Compound & Case & Theory & Remark & Result \\
\hline
fluorine-terminated TiN(111) with fluorine on every site that the next nitrogen layer would occupy & reaction F* + Hf(NEtMe)4 → NEtMe* + HfF(NEtMe)3 (Hf(NEtMe)4 = tetrakis(ethylmethylamido)hafnium), 0.93 nm² periodic slab model & r²SCAN+rVV10 & - & length of the new N-Ti bond in the product 2.19 Å \\
clean Cu(110) & MoO2Cl2 adsorbed on a full inhibitor layer of aniline (bound by aniline → C6H6N* + ½ H2; 3.7 per nm²), 10 Pa gas pressure, 1.08 nm² cell & transition-state theory on r²SCAN+rVV10 & not checked against measurements; it binds more strongly between the inhibitors; rates may be too high at low temperature; with estimated vibrations & log10 of the equilibrium fractional coverage by the intact molecule, ignoring reactions (400 °C) -7.6 \\
clean Ru(0001) & bis(cyclopentadienyl)dimethylhafnium adsorbed on a full inhibitor layer of bis(dimethylamino)dimethylsilane (bound by SiMe2(NMe2)2 → SiC6H17N2* + ½ H2; 1.9 per nm²), 1.57 nm² periodic slab model & optB88-vdW//r²SCAN+rVV10 & not checked against measurements & molecular adsorption energy (negative if bound) -0.81 eV \\
hydroxylated monoclinic HfO2(-111), with 2.3 terminal OH and 2.3 bridging OH per nm² & reaction O-H* + Ru(EtCp)2 → O-Ru(EtCp)* + EtCpH (Ru(EtCp)2 = bis(ethylcyclopentadienyl)ruthenium) at a full inhibitor layer of (dimethylamino)trimethylsilane (bound by SiMe3(NMe2) + H* → SiC3H9* + C2H7N; 3.1 per nm²), 1.31 nm² cell & HSE06-D3(BJ)//r²SCAN+rVV10 & not checked against measurements; crowded by its periodic images; from a constrained structure, not a true saddle & activation barrier (from the adsorbed state) 6.51 eV \\
clean W(110) & reaction [C4H7O]* + Mo(cht)(CO)3 → [C4H7O]Mo(cht)(CO)2* + CO (Mo(cht)(CO)3 = tricarbonyl(cycloheptatriene)molybdenum) at a full inhibitor layer of butanal (bound by butanal → C4H7O* + ½ H2; 4.0 per nm²), less one molecule per cell,, 1.48 nm² periodic slab model & r²SCAN+rVV10 & not checked against measurements; a spectator ligand has slipped on or left its metal & reaction energy (from the separated reactants to the adsorbed products) -1.45 eV \\
amorphous SiO2 with 4.1 OH per nm² & reaction O-[C3H9Si]* + NiCp2 → O-Ni(C5H5)* + [C3H9Si]C5H5 (NiCp2 = bis(cyclopentadienyl)nickel) at a full inhibitor layer of (dimethylamino)trimethylsilane (bound by SiMe3(NMe2) + H* → SiC3H9* + C2H7N; 2.8 per nm²), 1.45 nm² cell & HSE06-D3(BJ)//r²SCAN+rVV10 & not checked against measurements; one patch of a glass that a learned potential made; the slab has a lower form & transition-state energy (relative to the separated reactants) 2.84 eV; activation barrier (from the adsorbed state) 3.42 eV; reaction energy (from the separated reactants to the separated products) 1.76 eV \\
clean Mo(110) & reaction MoCl5 → MoCl4* + Cl* at a full inhibitor layer of benzoic acid (bound by PhCOOH → C7H5O2* + ½ H2; 2.0 per nm²), 1.54 nm² periodic slab model & r²SCAN+rVV10 & not checked against measurements & reaction energy (from the separated reactants to the adsorbed products) -1.92 eV \\
amorphous MoO3 with 4.1 OH per nm² (a model of molybdenum's native oxide), carrying the product of O-H* + MoO2(acac)2 → O-MoO2(acac)* + Hacac & reaction MoO2(acac)* + H2 → MoHO2* + Hacac, 10 Pa gas pressure, 1.46 nm² cell & transition-state theory on rev-vdW-DF2//r²SCAN+rVV10 & not checked against measurements; from a constrained structure, not a true saddle; one patch of a glass that a learned potential made; the precursor's own reaction is doubtful; with estimated vibrations & log10 of the net rate per site in s⁻¹, ignoring competing reactions (150 °C) -16.0; log10 of the net rate per site in s⁻¹, ignoring competing reactions (250 °C) -11.4; log10 of the net rate per site in s⁻¹, ignoring competing reactions (350 °C) -8.4; log10 of the net rate per site in s⁻¹, ignoring competing reactions (450 °C) -6.3 \\
Al₂O₃ (amorphous, bare surface) & reaction Ru(dmbd)(CO)3 → Ru(dmbd)(CO)2* + CO (Ru(dmbd)(CO)3 = tricarbonyl(2,3-dimethylbutadiene)ruthenium), 10 Pa gas pressure, 1.11 nm² cell & transition-state theory on optB88-vdW//r²SCAN+rVV10 & r2SCAN+rVV10 missed its lab check on sticking probabilities; one patch of a glass that a learned potential made & log10 of the net rate per site in s⁻¹, ignoring competing reactions (150 °C) -0.4; log10 of the net rate per site in s⁻¹, ignoring competing reactions (250 °C) -0.7; log10 of the net rate per site in s⁻¹, ignoring competing reactions (350 °C) -0.8; log10 of the net rate per site in s⁻¹, ignoring competing reactions (450 °C) -1.0 \\
native-oxide model for ruthenium consisting of a disordered RuO₂ layer on Ru(0001) with 3.8 OH per square nanometre & reaction RuCpEt(CO)2 → Ru(C5H5)Et(CO)* + CO* (RuCpEt(CO)2 = dicarbonyl(cyclopentadienyl)(ethyl)ruthenium), 1.57 nm² periodic slab model & r²SCAN+rVV10 & one patch of a glass that a learned potential made & Ru-C distance at the transition state (a bond that the reaction breaks) 2.41 Å; lower bound on the transition state's imaginary frequency 334 cm-1 \\
clean Pt(111) & reaction C5H4N* + H2 → pyridine + H* at a full inhibitor layer of pyridine (bound by pyridine → C5H4N* + ½ H2; 4.2 per nm²), 1.67 nm² periodic slab model & RPBE//r²SCAN+rVV10 & r2SCAN+rVV10 missed its lab check on layers' densities and losses & activation barrier (from the adsorbed state) 0.71 eV; transition-state energy (relative to the separated reactants) 0.79 eV; largest barrier from a minimum on the path itself 0.50 eV; reaction energy (from the separated reactants to the adsorbed products) -0.19 eV; reaction energy (from the separated reactants to the separated products) -0.83 eV; reaction energy (from the separated reactants to the separated products, with the surface annealed) -0.93 eV \\
hydroxylated m-ZrO₂(-111) slab carrying 4.5 bridging OH per nm² & reaction Ru(acac)2(CO)2 → Ru(acac)2(CO)* + CO (Ru(acac)2(CO)2 = bis(acetylacetonato)dicarbonylruthenium), 1.33 nm² periodic slab model & ωB97M-V//r²SCAN+rVV10 & r2SCAN+rVV10 missed its lab check on barriers; crowded by its periodic images; includes a rearrangement of the surface; the adsorbed molecule has a nearly broken bond & activation barrier (from the adsorbed state) 2.50 eV \\
Co native oxide surface model: wurtzite CoO(0001), 5.7 OH/nm², all bridging & dicarbonyl(cyclopentadienyl)(ethyl)ruthenium adsorbed, 1.40 nm² periodic slab model & transition-state theory on optB88-vdW//r²SCAN+rVV10 & not checked against measurements; this method nearly closes the oxide's gap & Arrhenius activation energy of molecular desorption (250 °C) 0.70 eV; log10 of the rate constant of molecular desorption in s⁻¹ (150 °C) 9.4; log10 of the rate constant of molecular desorption in s⁻¹ (250 °C) 11.0; log10 of the rate constant of molecular desorption in s⁻¹ (350 °C) 12.1; log10 of the rate constant of molecular desorption in s⁻¹ (450 °C) 12.8 \\